Calculated properties

lithium aluminum gallium telluride (Li₂AlGaTe₄) [I4̄]; MS2 (remark: doubtful: it includes the strain energy of another functional's geometry); formation energy: -0.7 eV/atom
cesium potassium lead oxide (CsK₃Pb₂O₆) [Pm]; DFT (PBEsol); volume: 20 Å³/atom
scandium indium gallium nitride (ScIn₃Ga₂N₆) [Cm]; DFT (PBEsol); hole mass (harmonic mean over directions): 0.352 m_e
intermetallic Ti₄AgCu [P4/mmm], (110) surface, 4.1 Å thick; DFT (PBEsol); density of states within about 0.2 eV of the Fermi level: 1.659 states/eV per atom